DFT results

Mo2SeS3 [No. 156], substitutional fluorine impurity at the selenium site (F(Se)) / r2SCAN+rVV10 with HSE06 band edges (remark: further charges may be stable) / number of unpaired spins in charge state +1 0.00 / number of unpaired spins in charge state 0 1
MgZnSe2 [Cm], Se vacancy, site 2a at 0.93 0 0.32 / hybrid DFT (HSE06) / (0/2+) defect level above the top of the valence band 1.75 eV / (0/2+) defect level below the bottom of the conduction band 1.25 eV / (-/0) defect level above the top of the valence band 2.86 eV / (-/0) defect level below the bottom of the conduction band 0.13 eV / (2-/-) defect level above the top of the valence band 2.89 eV / (2-/-) defect level below the bottom of the conduction band 0.11 eV
AgZnAlF6 (silver zinc aluminum fluoride) [No. 163], zinc antisite on the silver site (Zn(Ag)), in the growth regime where the defect forms most readily / r2SCAN with HSE06 band edges / formation energy at the VBM for charge state +1 -0.15 eV / formation energy at the VBM for charge state 0 3.49 eV / formation energy at the VBM for charge state -1 7.74 eV
BaSrFe4O8 (barium strontium iron oxide) [No. 162], neutral missing oxygen atom (v(O)), 2c position, (x, y, z) = (1/3, 2/3, 0), oxygen-rich regime / r2SCAN+U / formation energy 3.2 eV